## ordered Na₀.₂₅Li₀.₇₅O in No. 8
r2SCAN results
average nearest-neighbor distance around Li (CN = 5): 2.075 Å
average nearest-neighbor distance around Na (CN = 5): 2.184 Å